{"formula": "Ni₂CuGa", "sg": "Fm3̄m", "xc": "r²SCAN", "unscreened plasma energy of free electrons [eV]": 6.28, "lowest plasmon [eV]": 14.95, "plasmonic quality −ε1/ε2 at 633 nm": 0.38, "sunlight absorbed by an opaque piece [%]": 37, "daylight through a 10 nm film [%]": 34, "mean interband ε2 from 800 to 2500 nm": 21}
{"formula": "Zr₂Rh₅Ge", "sg": "Pbam", "xc": "r²SCAN", "unscreened plasma energy of free electrons [eV]": 2.72, "least unscreened plasma energy over polarisations [eV]": 2.19, "lowest plasmon [eV]": 13.88, "sunlight absorbed by an opaque piece [%]": 46, "daylight through a 10 nm film [%]": 15, "width of hyperbolic range [eV]": 0.00}
{"formula": "Ca₂Ni₅Si₄", "sg": "Fmmm", "xc": "r²SCAN", "unscreened plasma energy of free electrons [eV]": 3.58, "least unscreened plasma energy over polarisations [eV]": 3.10, "lowest plasmon [eV]": 16.82, "plasmonic quality −ε1/ε2 at 633 nm": 0.20, "sunlight absorbed by an opaque piece [%]": 45, "daylight through a 10 nm film [%]": 40}
{"formula": "YAg2Ge2", "sg": "I4/mmm", "xc": "r²SCAN", "unscreened plasma energy of free electrons [eV]": 4.33, "least unscreened plasma energy over polarisations [eV]": 3.96, "lowest plasmon [eV]": 14.45, "plasmonic quality −ε1/ε2 at 633 nm": 0.06, "sunlight absorbed by an opaque piece [%]": 45, "daylight through a 10 nm film [%]": 32}
{"formula": "Ta6AlSn", "sg": "Pm-3", "xc": "r²SCAN", "unscreened plasma energy of free electrons [eV]": 4.14, "lowest plasmon [eV]": 19.51, "sunlight absorbed by an opaque piece [%]": 41, "daylight through a 10 nm film [%]": 17, "mean interband ε2 from 800 to 2500 nm": 33}
{"formula": "LaPd₂Au₁₀", "sg": "Fmmm", "xc": "r²SCAN", "unscreened plasma energy of free electrons [eV]": 4.42, "least unscreened plasma energy over polarisations [eV]": 3.52, "plasmonic quality −ε1/ε2 at 633 nm": 0.28, "sunlight absorbed by an opaque piece [%]": 36, "daylight through a 10 nm film [%]": 26, "width of hyperbolic range [eV]": 0.00}
{"formula": "Ru₂Rh₂Pt", "sg": "P3̄m1", "xc": "r²SCAN", "unscreened plasma energy of free electrons [eV]": 7.11, "least unscreened plasma energy over polarisations [eV]": 4.98, "plasmonic quality −ε1/ε2 at 633 nm": 0.58, "sunlight absorbed by an opaque piece [%]": 22, "daylight through a 10 nm film [%]": 8, "width of hyperbolic range [eV]": 0.00}
{"formula": "LaInBi₂", "sg": "P4/mmm", "xc": "r2SCAN+rVV10", "unscreened plasma energy of free electrons [eV]": 4.62, "least unscreened plasma energy over polarisations [eV]": 4.01, "lowest plasmon [eV]": 10.95, "plasmonic quality −ε1/ε2 at 633 nm": 0.28, "sunlight absorbed by an opaque piece [%]": 38, "daylight through a 10 nm film [%]": 30}
{"formula": "Sr8Rh5", "sg": "Pm-3m", "xc": "r²SCAN", "unscreened plasma energy of free electrons [eV]": 3.47, "lowest plasmon [eV]": 9.22, "plasmonic quality −ε1/ε2 at 633 nm": 0.45, "sunlight absorbed by an opaque piece [%]": 48, "daylight through a 10 nm film [%]": 42, "mean interband ε2 from 800 to 2500 nm": 18}
{"formula": "Y₄As₂PSe", "sg": "P2/m", "xc": "r²SCAN", "unscreened plasma energy of free electrons [eV]": 3.92, "lowest plasmon [eV]": 1.20, "width of clear window above plasmon [eV]": 0.33, "sunlight absorbed by an opaque piece [%]": 63, "daylight through a 10 nm film [%]": 52, "width of hyperbolic range [eV]": 0.00}
{"formula": "La₂Pd₉Al", "sg": "Cmmm", "xc": "r²SCAN", "unscreened plasma energy of free electrons [eV]": 3.64, "least unscreened plasma energy over polarisations [eV]": 3.10, "lowest plasmon [eV]": 9.45, "plasmonic quality −ε1/ε2 at 633 nm": 0.21, "sunlight absorbed by an opaque piece [%]": 40, "daylight through a 10 nm film [%]": 23}
{"formula": "LaRh₆Sb₄", "sg": "P6̄m2", "xc": "r²SCAN", "unscreened plasma energy of free electrons [eV]": 2.65, "least unscreened plasma energy over polarisations [eV]": 2.54, "lowest plasmon [eV]": 17.15, "sunlight absorbed by an opaque piece [%]": 49, "daylight through a 10 nm film [%]": 22, "width of hyperbolic range [eV]": 0.00}
{"formula": "Ca₃Zn₃Al", "sg": "Cmcm", "xc": "r²SCAN", "unscreened plasma energy of free electrons [eV]": 3.48, "least unscreened plasma energy over polarisations [eV]": 2.25, "lowest plasmon [eV]": 11.05, "plasmonic quality −ε1/ε2 at 633 nm": 0.88, "sunlight absorbed by an opaque piece [%]": 32, "daylight through a 10 nm film [%]": 34}
{"formula": "MgPdSn", "sg": "Pnma", "xc": "r²SCAN", "unscreened plasma energy of free electrons [eV]": 4.86, "least unscreened plasma energy over polarisations [eV]": 3.94, "lowest plasmon [eV]": 13.27, "plasmonic quality −ε1/ε2 at 633 nm": 0.71, "sunlight absorbed by an opaque piece [%]": 35, "daylight through a 10 nm film [%]": 35}
{"formula": "BaAu₂GaAl", "sg": "P4/nmm", "xc": "r²SCAN", "unscreened plasma energy of free electrons [eV]": 4.50, "least unscreened plasma energy over polarisations [eV]": 3.13, "lowest plasmon [eV]": 10.58, "plasmonic quality −ε1/ε2 at 633 nm": 0.93, "sunlight absorbed by an opaque piece [%]": 31, "daylight through a 10 nm film [%]": 30}
{"formula": "Zr2Co3Al", "sg": "P63/mmc", "xc": "r²SCAN", "unscreened plasma energy of free electrons [eV]": 2.91, "lowest plasmon [eV]": 17.28, "plasmonic quality −ε1/ε2 at 633 nm": 0.08, "sunlight absorbed by an opaque piece [%]": 38, "daylight through a 10 nm film [%]": 16, "mean interband ε2 from 800 to 2500 nm": 50}
{"formula": "Y3RhZn8", "sg": "R3m", "xc": "r²SCAN", "unscreened plasma energy of free electrons [eV]": 2.80, "least unscreened plasma energy over polarisations [eV]": 1.91, "lowest plasmon [eV]": 13.63, "plasmonic quality −ε1/ε2 at 633 nm": 0.05, "sunlight absorbed by an opaque piece [%]": 41, "daylight through a 10 nm film [%]": 24}
{"formula": "Ni₆GeSi", "sg": "P4/mmm", "xc": "r²SCAN", "unscreened plasma energy of free electrons [eV]": 5.00, "least unscreened plasma energy over polarisations [eV]": 4.18, "lowest plasmon [eV]": 19.18, "plasmonic quality −ε1/ε2 at 633 nm": 0.49, "sunlight absorbed by an opaque piece [%]": 36, "daylight through a 10 nm film [%]": 28}
{"formula": "Sr₂RhIrSi₂", "sg": "P4̄m2", "xc": "r2SCAN+rVV10", "unscreened plasma energy of free electrons [eV]": 3.49, "least unscreened plasma energy over polarisations [eV]": 3.19, "lowest plasmon [eV]": 12.34, "plasmonic quality −ε1/ε2 at 633 nm": 0.19, "sunlight absorbed by an opaque piece [%]": 52, "daylight through a 10 nm film [%]": 44}
{"formula": "Co₄InGe₆", "sg": "I4̄2m", "xc": "r²SCAN", "unscreened plasma energy of free electrons [eV]": 3.32, "least unscreened plasma energy over polarisations [eV]": 2.29, "lowest plasmon [eV]": 18.20, "sunlight absorbed by an opaque piece [%]": 51, "daylight through a 10 nm film [%]": 22, "width of hyperbolic range [eV]": 0.00}
{"formula": "CaPt₂Au₄", "sg": "I4/mmm", "xc": "r²SCAN", "unscreened plasma energy of free electrons [eV]": 4.59, "least unscreened plasma energy over polarisations [eV]": 3.56, "plasmonic quality −ε1/ε2 at 633 nm": 0.41, "sunlight absorbed by an opaque piece [%]": 39, "daylight through a 10 nm film [%]": 32, "width of hyperbolic range [eV]": 0.00}
{"formula": "Ti₂Ta₃Nb₂", "sg": "C2/m", "xc": "r²SCAN", "unscreened plasma energy of free electrons [eV]": 5.01, "least unscreened plasma energy over polarisations [eV]": 4.75, "lowest plasmon [eV]": 9.91, "plasmonic quality −ε1/ε2 at 633 nm": 0.44, "sunlight absorbed by an opaque piece [%]": 33, "daylight through a 10 nm film [%]": 34}
{"formula": "SrAg₂Al₂", "sg": "P4/nmm", "xc": "r²SCAN", "unscreened plasma energy of free electrons [eV]": 5.39, "least unscreened plasma energy over polarisations [eV]": 4.44, "lowest plasmon [eV]": 9.71, "plasmonic quality −ε1/ε2 at 633 nm": 1.1, "sunlight absorbed by an opaque piece [%]": 27, "daylight through a 10 nm film [%]": 35}
{"formula": "InSn₃", "sg": "I4/mmm", "xc": "r²SCAN", "unscreened plasma energy of free electrons [eV]": 10.17, "least unscreened plasma energy over polarisations [eV]": 10.05, "lowest plasmon [eV]": 12.72, "plasmonic quality −ε1/ε2 at 633 nm": 1.0, "sunlight absorbed by an opaque piece [%]": 13, "daylight through a 10 nm film [%]": 9}